Calculated properties

Formula; Symmetry; Case; Method; γ_surf [J/m2]
TaTe₄ (110) surface; P4/mcc; 13.8 Å film; PET-OMAD-S (machine-learned potential); 0.23